DFT results

CsAgTe (#129) / r2SCAN meta-GGA / calculated direct gap Eg,dir 1.371 eV
Ge2C (#141) / HLE17 / N(E) within ~0.2 eV of EF 0.103 states/eV per atom
GeSiC3 (R-3m) / rVV10 / compression modulus 189 GPa
WAlS4 (Cmmm) / r2SCAN meta-GGA / lowest optical phonon frequency at Γ (imaginary shown as negative) -159.1 cm⁻¹
AlNbO4 (#65) / SCAN / hole conductivity effective mass (directional harmonic mean) 1.624 mₑ
TaNb2Sb3 (#44), under 3 GPa / HSE06 hybrid DFT / calculated bandgap energy 0.00 eV
TaNbMoNi (#216) / DFT (PBEsol) / intrinsic resistivity at 300 K 33.4 μΩ-cm
HgZn3S2Se2 (#156) / PET-OMAD-S (machine-learned potential) (remark: without LO-TO splitting) / ω_max(Γ) 326 cm⁻¹
AgInSe2O8 (#12) / HSE06 hybrid DFT (remark: doubtful: two programs disagree under PBEsol) / calculated bandgap energy 2.96 eV
WGaAl2 (I4/mmm) / r2SCAN meta-GGA / calculated density 8.569 g/cc / average nearest-neighbor distance 2.685 Å / lattice constant a 3.797 Å / lattice constant c 8.267 Å / average Ga-site bond length (12 nearest neighbors) 2.766 Å
NaMg2InSe2S2 (#42) / vdW-DF3-opt2 / V/N 26.4 A^3/atom
NaCaAs (#216) / HSE06 hybrid DFT / calculated direct gap Eg,dir 2.373 eV
LaCu2BiO2Se2 (#99) / LC-ωPBE / calculated direct gap Eg,dir 5.477 eV
TaTiCN (#160) / HSE06 hybrid DFT / V/N 10.3 A^3/atom
CsSr2SbO (#123) / r2SCAN meta-GGA / V/N 30.7 A^3/atom
LaYO3 (#156), -2.25% (0001) biaxial strain, out-of-plane dimension fixed / DFT (PBEsol) / strain energy Es 18.83 meV per atom / mean biaxial stress (tension positive) -9.309 GPa